- F₆LaNp [Amm2, No. 38]: r2SCAN+U electrons per atom (filled shells, Np 5f) 4.2, band centre from the valence band top (filled shells, Np 5f) -0.25 eV, electrons per atom (filled shells, F 2p) 5.5, band centre from the valence band top (filled shells, F 2p) -5.83 eV